| Crystal | Symmetry | Case | Method | Remark | Result |
|---|---|---|---|---|---|
| polar o-phase (Pca21) ZrO2 (101) film with 8 layers of metal ions and vacuum on both sides | - | polar c axis, Cl⁻ adsorption on the positive face and H⁺ adsorption on the negative face, 1 of each per 37 Å² surface cell | LDA on r2SCAN+rVV10 geometries | not checked against measurements | surface energy per unit area (mean of both faces, relative to the crystal and free HCl at 0 K) 1.23 J m⁻²; E_rel w.r.t. monoclinic P21/c bulk and HCl(g) at 0 K 395.1 meV per cation; total energy of the corresponding bulk phase relative to the bulk m-phase (P21/c) 40.1 meV per cation; HCl adsorption energy per pair of charges placed on the faces, relative to the clean slab (negative if exothermic) -3.683 eV |
| methylated a-SiO2 (SiOCH model) with 2.8 Si-CH3 and 1.4 OH per nm² | - | Ge2H6 adsorbed, 1.45 nm² surface unit cell | r2SCAN+rVV10 | not checked against measurements; one patch of a glass that a learned potential made; the slab may have a lower form | energy of molecular adsorption, with negative values meaning bound -0.43 eV |
| underdense amorphous InGaZnO4 of density 5.24 g/cm³ | - | O atom (bonded to 2 In and 1 Ga at 1.84 to 2.12 Å), undefected host, quenched structure no. 1 | r2SCAN with semicore states | such values missed their lab check; a learned potential made the glass | ¹⁷O quadrupolar coupling constant C_Q 4.46 MHz |
| orthorhombic IrSi (iridium monosilicide) | #62 | carbon trapped by the silicon vacancy, C with 4 Ir neighbors, incl. vacancy formation, μ_C from diamond, μ_Si from pure Si | PBEsol on rescaled r2SCAN geometries | not checked against measurements | solution energy without ZPE correction 4.18 eV |
| amorphous HfO2 surface bearing 6.7 OH groups per nm² | - | reaction O-H* + Hf(NEtMe)4 → O-Hf(NEtMe)3* + HNEtMe (Hf(NEtMe)4 = tetrakis(ethylmethylamido)hafnium) at a full inhibitor layer of acetylacetone (enol) (bound by Hacac + OH* → C5H7O2* + H2O; 3.3 per nm²), 10 Pa gas pressure, 1.19 nm² cell | transition-state theory on ωB97M-V//r2SCAN+rVV10 | not checked against measurements; a surface atom is drawn up, over an unknown barrier; an unconfirmed saddle; crowded by its periodic images; one patch of a glass that a learned potential made; with estimated vibrations | log10(net TOF / s⁻¹) at 150 °C, without competing reactions -20.1; log10(net TOF / s⁻¹) at 250 °C, without competing reactions -17.7; log10(net TOF / s⁻¹) at 350 °C, without competing reactions -16.0 |
| Si(001)-(2×1) slab with the remaining surface sites passivated by hydrogen | - | band of the Sn-Si stretch of SiH2 bonded to Cl and Sn (one mode per cell) at the reacting site after the step SiH2Cl2(g) → SiH2Cl* + Cl* (at the two atoms of one dimer (bare Si and bare Sn)), 2.4 nm² supercell | rev-vdW-DF2 | not checked against measurements; the product may have lower forms | IIR per cell (E ⊥ surface) 0.0 km/mol |
| F–H bond scission of HF* to F* + H* over Ru(0001) | - | - | RPBE//rev-vdW-DF2 | not checked against measurements | ΔE_rxn (species adsorbed separately) -0.57 eV |
| a free-standing (011) film of 8 cation layers cut from polar orthorhombic (Pca21) Hf0.5Zr0.5O2 | - | polar axis c, Hf and Zr in alternate planes, at -3% biaxial strain, with 1 × (OH⁻ added on the positive face and H⁺ added on the negative face) per 35 Å² cell | HSE06 on r2SCAN+rVV10 geometries | not checked against measurements; sensitive to the arrangement of H; the k-mesh can miss a band edge | IE (positive polar face) 7.53 eV; ionisation energy I of the surface with negative bound charge 6.44 eV; electron affinity (EA) on the face with positive polarisation charge 2.50 eV; electron affinity of the negative polar surface 1.42 eV; calculated band gap (counting any surface states) 5.02 eV |